Calculated properties

Cs4WSeO6 (P3) | DFT-LDA | lattice constant a 6.564 Å | lattice constant c 7.876 Å | density 5.030 g/cm³ | mean distance to the nearest neighbour 2.162 Å | mean distance from Cs to its 6 nearest neighbours 3.074 Å
H4MgZnO4 (C2/m) | PBE+D3(BJ) | lattice constant a 10.69 Å | lattice constant b 3.185 Å | lattice constant c 5.520 Å
BGa2Al3Sb6 (Cm) | GGA-PBEsol | lattice constant a 7.324 Å | lattice constant b 12.76 Å | lattice constant c 7.301 Å | density 4.953 g/cm³ | mean distance to the nearest neighbour 2.493 Å | mean distance from B to its 4 nearest neighbours 2.326 Å
Rb2KAlF6 (Fm-3m), Hg dopant on a K site (Hg_K), 1 out of 4 | GGA-PBEsol | lattice constant a 8.674 Å | mean distance from the doped site to its 6 nearest neighbours 2.514 Å | change in volume per atom 0.681 %